Computed values

crystal, case, theory, remark, shortest N–Rh bond length between adsorbate and surface [angstrom], longest C-H bond length in the adsorbate [angstrom], r(C–N) within the adsorbate [angstrom]
N(CH3)2 adsorbed on Rh(111) precovered with 6.0 N per nm², 1.01 nm² cell, rev-vdW-DF2, the layer has a lower arrangement that the search missed, 2.10, 1.10, 1.48